Simulation summary

1. Y$_3$Se$_4$ (Cmmm): r2SCAN with the coupling to phonons Sommerfeld coefficient γ (r2SCAN, SOC-corrected where applicable) 5.14 mJ/(mol K²)
2. InZr$_3$N$_2$ (P6$_3$/mmc): r2SCAN with the coupling to phonons Sommerfeld coefficient γ (r2SCAN, SOC-corrected where applicable) 11.96 mJ/(mol K²)
3. HfMoP (P-62m): Eliashberg theory (on r2SCAN's linear response, with PBEsol's spin-orbit correction) Sommerfeld coefficient γ (r2SCAN, SOC-corrected where applicable) 3.01 mJ/(mol K²), superconducting transition temperature from anisotropic Eliashberg theory in r2SCAN, including any correction for spin-orbit coupling 0.0 K, electron-phonon coupling strength 0.27, isotropic Migdal–Eliashberg critical temperature 0.0 K, λ$_{ep}$⟨(ħω)²⟩ in r²SCAN, including any correction for spin–orbit coupling 184 meV², logarithmic moment ω$_{log}$ of the Eliashberg spectral function at the r2SCAN level, after any spin-orbit correction 20.8 meV
4. Sc2SbI2 (R-3m): Eliashberg theory (on r2SCAN's linear response, with PBEsol's spin-orbit correction) Sommerfeld coefficient γ (r2SCAN, SOC-corrected where applicable) 5.48 mJ/(mol K²), superconducting transition temperature from anisotropic Eliashberg theory in r2SCAN, including any correction for spin-orbit coupling 0.0 K, electron-phonon coupling strength 0.18, isotropic Migdal–Eliashberg critical temperature 0.0 K, λ$_{ep}$⟨(ħω)²⟩ in r²SCAN, including any correction for spin–orbit coupling 65 meV², logarithmic moment ω$_{log}$ of the Eliashberg spectral function at the r2SCAN level, after any spin-orbit correction 15.4 meV
5. CaRhIn$_4$ (Pmma): r2SCAN with the coupling to phonons Sommerfeld coefficient γ (r2SCAN, SOC-corrected where applicable) 3.35 mJ/(mol K²)
6. ZrTa$_2$Al$_4$ (I4/mmm): Eliashberg theory (on r2SCAN's linear response, with PBEsol's spin-orbit correction) Sommerfeld coefficient γ (r2SCAN, SOC-corrected where applicable) 3.25 mJ/(mol K²), superconducting transition temperature from anisotropic Eliashberg theory in r2SCAN, including any correction for spin-orbit coupling 0.0 K, electron-phonon coupling strength 0.14, isotropic Migdal–Eliashberg critical temperature 0.0 K, λ$_{ep}$⟨(ħω)²⟩ in r²SCAN, including any correction for spin–orbit coupling 74 meV², logarithmic moment ω$_{log}$ of the Eliashberg spectral function at the r2SCAN level, after any spin-orbit correction 18.6 meV
7. MgAl (P4/mmm): r2SCAN with the coupling to phonons Sommerfeld coefficient γ (r2SCAN, SOC-corrected where applicable) 2.50 mJ/(mol K²)
8. Nb$_3$AlC$_2$ (P6$_3$/mmc): r2SCAN with the coupling to phonons Sommerfeld coefficient γ (r2SCAN, SOC-corrected where applicable) 5.11 mJ/(mol K²)
9. Y$_2$Rh$_3$In$_5$ (Cmc2$_1$): r2SCAN with the coupling to phonons Sommerfeld coefficient γ (r2SCAN, SOC-corrected where applicable) 18.64 mJ/(mol K²)
10. Ti4BN3 (Cmcm), spin-orbit: if heavy: r2SCAN with the coupling to phonons Sommerfeld coefficient γ (r2SCAN, SOC-corrected where applicable) 13.62 mJ/(mol K²)
11. dibarium nitride (R$\bar{3}$m): r2SCAN with the coupling to phonons Sommerfeld coefficient γ (r2SCAN, SOC-corrected where applicable) 7.23 mJ/(mol K²)
12. NiPtSi$_2$ (P2$_1$/m): Eliashberg theory (on r2SCAN's linear response, with PBEsol's spin-orbit correction) Sommerfeld coefficient γ (r2SCAN, SOC-corrected where applicable) 5.43 mJ/(mol K²), superconducting transition temperature from anisotropic Eliashberg theory in r2SCAN, including any correction for spin-orbit coupling 0.6 K, electron-phonon coupling strength 0.43, isotropic Migdal–Eliashberg critical temperature 0.6 K, clean-limit London penetration depth 51 nm, intrinsic coherence length ξ$_0$ (r²SCAN, SOC-corrected where applicable) 908 nm
13. YSc2S3 (P-3m1): r2SCAN with the coupling to phonons Sommerfeld coefficient γ (r2SCAN, SOC-corrected where applicable) 12.74 mJ/(mol K²)
14. Ti$_2$GeH (I4/mcm): r2SCAN with the coupling to phonons Sommerfeld coefficient γ (r2SCAN, SOC-corrected where applicable) 5.37 mJ/(mol K²)
15. Li3Ba2AgBi4 (P-4m2): Eliashberg theory (on r2SCAN's linear response, with PBEsol's spin-orbit correction) Sommerfeld coefficient γ (r2SCAN, SOC-corrected where applicable) 11.46 mJ/(mol K²), superconducting transition temperature from anisotropic Eliashberg theory in r2SCAN, including any correction for spin-orbit coupling 1.0 K, electron-phonon coupling strength 0.41, isotropic Migdal–Eliashberg critical temperature 0.2 K, r2SCAN London penetration depth λ$_L$ in the clean limit, including any SOC correction 66 nm, intrinsic coherence length ξ$_0$ (r²SCAN, SOC-corrected where applicable) 4064 nm
16. PtGaSn (F$\bar{4}$3m): Eliashberg theory (on r2SCAN's linear response, with PBEsol's spin-orbit correction) Sommerfeld coefficient γ (r2SCAN, SOC-corrected where applicable) 3.21 mJ/(mol K²), superconducting transition temperature from anisotropic Eliashberg theory in r2SCAN, including any correction for spin-orbit coupling 0.6 K, electron-phonon coupling strength 0.47, isotropic Migdal–Eliashberg critical temperature 0.6 K, r2SCAN London penetration depth λ$_L$ in the clean limit, including any SOC correction 37 nm, intrinsic coherence length ξ$_0$ (r²SCAN, SOC-corrected where applicable) 1660 nm
17. Nb3S2 (I4/mmm): r2SCAN with the coupling to phonons Sommerfeld coefficient γ (r2SCAN, SOC-corrected where applicable) 7.12 mJ/(mol K²)
18. Sc$_4$GaS$_3$ (P6$_3$/mmc), spin-orbit: if heavy: r2SCAN with the coupling to phonons Sommerfeld coefficient γ (r2SCAN, SOC-corrected where applicable) 15.65 mJ/(mol K²)
19. CuAl$_2$Se$_4$ (I$\bar{4}$2m): r2SCAN with the coupling to phonons Sommerfeld coefficient γ (r2SCAN, SOC-corrected where applicable) 12.00 mJ/(mol K²)
20. LaPtAl$_3$ (I4mm): Eliashberg theory (on r2SCAN's linear response, with PBEsol's spin-orbit correction) Sommerfeld coefficient γ (r2SCAN, SOC-corrected where applicable) 7.99 mJ/(mol K²), superconducting transition temperature from anisotropic Eliashberg theory in r2SCAN, including any correction for spin-orbit coupling 0.6 K, electron-phonon coupling strength 0.44, isotropic Migdal–Eliashberg critical temperature 0.5 K, r2SCAN London penetration depth λ$_L$ in the clean limit, including any SOC correction 55 nm, intrinsic coherence length ξ$_0$ (r²SCAN, SOC-corrected where applicable) 970 nm
21. Ag$_3$Al$_5$ (R3m), spin-orbit: if heavy: r2SCAN with the coupling to phonons Sommerfeld coefficient γ (r2SCAN, SOC-corrected where applicable) 6.82 mJ/(mol K²)
22. Pt$_7$Sb (Fm$\bar{3}$m): Eliashberg theory (on r2SCAN's linear response, with PBEsol's spin-orbit correction) Sommerfeld coefficient γ (r2SCAN, SOC-corrected where applicable) 33.68 mJ/(mol K²), superconducting transition temperature from anisotropic Eliashberg theory in r2SCAN, including any correction for spin-orbit coupling 1.7 K, EPC constant λ (r2SCAN, SOC-corrected where applicable) 0.61, T$_c$ from the isotropic Eliashberg equations using r2SCAN with any SOC correction applied 1.3 K, r2SCAN London penetration depth λ$_L$ in the clean limit, including any SOC correction 79 nm, intrinsic coherence length ξ$_0$ (r²SCAN, SOC-corrected where applicable) 153 nm
23. RbZnSn3 (Cmcm): Eliashberg theory (on r2SCAN's linear response, with PBEsol's spin-orbit correction) Sommerfeld coefficient γ (r2SCAN, SOC-corrected where applicable) 5.02 mJ/(mol K²), superconducting transition temperature from anisotropic Eliashberg theory in r2SCAN, including any correction for spin-orbit coupling 0.5 K, electron-phonon coupling strength 0.47, isotropic Migdal–Eliashberg critical temperature 0.5 K, r2SCAN London penetration depth λ$_L$ in the clean limit, including any SOC correction 48 nm, intrinsic coherence length ξ$_0$ (r²SCAN, SOC-corrected where applicable) 1963 nm
24. Sc$_6$TcBi$_2$ (P$\bar{6}$2m): Eliashberg theory (on r2SCAN's linear response, with PBEsol's spin-orbit correction) Sommerfeld coefficient γ (r2SCAN, SOC-corrected where applicable) 9.10 mJ/(mol K²), superconducting transition temperature from anisotropic Eliashberg theory in r2SCAN, including any correction for spin-orbit coupling 0.0 K, electron-phonon coupling strength 0.21, isotropic Migdal–Eliashberg critical temperature 0.0 K, λ$_{ep}$⟨(ħω)²⟩ in r²SCAN, including any correction for spin–orbit coupling 75 meV², logarithmic moment ω$_{log}$ of the Eliashberg spectral function at the r2SCAN level, after any spin-orbit correction 15.6 meV
25. La$_3$Ti$_2$N$_6$ (I4/mmm): r2SCAN with the coupling to phonons Sommerfeld coefficient γ (r2SCAN, SOC-corrected where applicable) 6.85 mJ/(mol K²)
26. B2 ZrRu (Pm$\bar{3}$m): r2SCAN with the coupling to phonons Sommerfeld coefficient γ (r2SCAN, SOC-corrected where applicable) 1.30 mJ/(mol K²)
27. Ni5SnAs2 (Immm): Eliashberg theory (on r2SCAN's linear response, with PBEsol's spin-orbit correction) Sommerfeld coefficient γ (r2SCAN, SOC-corrected where applicable) 16.82 mJ/(mol K²), superconducting transition temperature from anisotropic Eliashberg theory in r2SCAN, including any correction for spin-orbit coupling 1.0 K, electron-phonon coupling strength 0.44, isotropic Migdal–Eliashberg critical temperature 0.5 K, r2SCAN London penetration depth λ$_L$ in the clean limit, including any SOC correction 58 nm, intrinsic coherence length ξ$_0$ (r²SCAN, SOC-corrected where applicable) 674 nm
28. BaCd$_4$Ge$_2$ (Cmmm): r2SCAN with the coupling to phonons Sommerfeld coefficient γ (r2SCAN, SOC-corrected where applicable) 6.04 mJ/(mol K²)
29. Ti$_2$Tc$_3$ (I4/mmm): r2SCAN with the coupling to phonons Sommerfeld coefficient γ (r2SCAN, SOC-corrected where applicable) 5.37 mJ/(mol K²)
30. Rh$_3$Te$_8$ (R$\bar{3}$): Eliashberg theory (on r2SCAN's linear response, with PBEsol's spin-orbit correction) Sommerfeld coefficient γ (r2SCAN, SOC-corrected where applicable) 11.30 mJ/(mol K²), superconducting transition temperature from anisotropic Eliashberg theory in r2SCAN, including any correction for spin-orbit coupling 0.5 K, electron-phonon coupling strength 0.36, isotropic Migdal–Eliashberg critical temperature 0.0 K, λ$_{ep}$⟨(ħω)²⟩ in r²SCAN, including any correction for spin–orbit coupling 83 meV², logarithmic moment ω$_{log}$ of the Eliashberg spectral function at the r2SCAN level, after any spin-orbit correction 12.9 meV
31. Pr$_2$Pd$_4$P$_3$ (I$\bar{4}$m2): r2SCAN with the coupling to phonons Sommerfeld coefficient γ (r2SCAN, SOC-corrected where applicable) 3.81 mJ/(mol K²)
32. HfZr$_4$N$_5$ (I4/m): Eliashberg theory (on r2SCAN's linear response, with PBEsol's spin-orbit correction) Sommerfeld coefficient γ (r2SCAN, SOC-corrected where applicable) 13.92 mJ/(mol K²), superconducting transition temperature from anisotropic Eliashberg theory in r2SCAN, including any correction for spin-orbit coupling 13.6 K, electron-phonon coupling strength 0.85, isotropic Migdal–Eliashberg critical temperature 13.0 K, r2SCAN Fermi-surface spread of the superconducting gap Δ$_k$, including any spin-orbit correction 44 %, r2SCAN London penetration depth λ$_L$ in the clean limit, including any SOC correction 34 nm